| Formula | Symmetry | System | Method | Remark | Result |
|---|---|---|---|---|---|
| InSeS | P21/c | neutral Se vacancy, 24-atom cell, from the pure elements | AM05 | doubtful: it includes the strain energy of another functional's geometry | E$_f$ 0.97 eV |
| V$_3$Co$_7$(100) surface | C2/m, no. 12 | slab thickness = 12.4 Å | DFT-r2SCAN | doubtful | E$_{surf}$ 2.20 J/m² |
| Pb3S2I2 | C2/m | (110) surface, 12.3 Å film | r2SCAN+SOC | - | E$_{surf}$ 0.18 J/m² |
| NiCu$_2$Zn$_3$(101) surface | P4/mmm, no. 123 | slab thickness = 10.4 Å | vdW-DF3-opt1 | - | DOS near E$_F$ (about ±0.2 eV) 0.361 states/eV per atom |
| CsMnAs | P4/nmm | - | DFT (LDA) | - | largest on-site spin moment 3.153 μ_B |
| SrB$_2$MnO$_6$ | R-3, no. 148 | neutral vacant oxygen site, relative to the pure elements, supercell of 40 atoms | DFT-r2SCAN | - | E$_f$ 2.78 eV |
| Ca$_2$Pt$_4$NiGe$_3$ | P-4m2, no. 115 | - | DFT-PBEsol | - | DOS near E$_F$ (about ±0.4 eV) 0.604 states/eV per atom |
| Ta$_5$Mo$_3$ | P4/mmm, no. 123 | - | MACE-MPA-0 (machine-learned potential) | - | enthalpy of formation -0.17 eV per atom |
| Sc$_2$GeSe | P4/mmm, no. 123 | - | DFT-r2SCAN | - | lattice parameter along the a axis 3.890 angstrom; c-axis lattice parameter 5.474 angstrom; density 4.840 g/cm^3; average nearest-neighbor distance 2.737 angstrom; average distance d$_{avg}$ from Sc to the 6 nearest atoms 2.746 angstrom |
| NbRu3 | P63/mmc | (0001) surface, 4.3 Å film | SevenNet-l3i5 (machine-learned potential) | - | E$_{surf}$ 1.92 J/m² |
| YNiIn | P31m, no. 157 | hafnium at the yttrium position, on 1 of 9 sublattice sites | DFT-HSE06 | - | DOS near E$_F$ (about ±0.4 eV) 0.507 states/eV per atom |
| YWN3 | R3c | neutral Y-on-W antisite, 40-atom cell | mBEEF | - | net spin magnetic moment per cell 3 μ_B; largest on-site spin moment 0.348 μ_B |
| Mo$_2$RhNi(110) surface | Pmmm, no. 47 | slab thickness = 4.4 Å | TASK | - | work function 4.37 eV |
| C49 titanium disilicide | Cmcm, no. 63 | neutral vacant titanium site, 30-atom supercell, Ti-rich conditions | DFT-HSE06 | doubtful: it includes the strain energy of another functional's geometry | E$_f$ 3.15 eV |
| Cd$_3$HgSe$_4$ | Amm2, no. 38 | - | PET-OMat-S (machine-learned potential) | - | average volume per atom 30.1 Å3/atom |
| Rh$_2$AuIn | P4/mmm, no. 123 | - | PET-OMAD-S (machine-learned potential) | - | K$_0$ 187 GPa |
| RhAu$_8$(001) surface | I4/mmm, no. 139 | slab thickness = 4.1 Å | DFT-r2SCAN | - | calculated bandgap 0.00 eV |
| Ti$_2$TaZn(110) surface | P4/mmm, no. 123 | slab thickness = 6.8 Å | PBEsol+DMFT | - | largest screened d-shell local moment in the paramagnetic phase 0.311 μ_B; largest instantaneous d-shell magnetic moment 1.718 μ_B; quasiparticle mass enhancement 1.177 |
| MgAg3 | - | (0001) film, about 7 Å thick, with Cd for the outermost Ag | BLYP | doubtful | work function 3.25 eV |
| HfW2TiO8 | Immm | (001) surface, 3.4 Å film | BEEF-vdW | doubtful: it includes the strain energy of another functional's geometry | E$_{surf}$ 1.31 J/m² |
| Mg$_3$Ir$_2$PtIn$_3$(10-10) surface | P-62m, no. 189 | slab thickness = 13.2 Å | TM | - | work function 4.11 eV |
| Zn$_2$Cr$_3$O$_8$ | C2/m, no. 12 | - | DFT-PBEsol | - | DOS near E$_F$ (about ±0.4 eV) 0.493 states/eV per atom; spin polarization ratio near the Fermi energy 99.99 %; largest on-site spin moment 1.862 μ_B |
| ScTeI | P3m1 | neutral Te vacancy, 27-atom cell | DSH | doubtful: a hybrid seldom loses a moment, so this one has probably kept a false state from its start | calculated largest energy gap near the Fermi level 1.542 eV; net spin magnetic moment per cell 0.000 μ_B; largest on-site spin moment 0.037 μ_B |
| Hf$_2$Zr$_2$Al$_3$ | P6/mmm, no. 191 | titanium at the zirconium position, on 1 of 12 sublattice sites | MS-B86bl | - | DOS near E$_F$ (about ±0.4 eV) 0.572 states/eV per atom |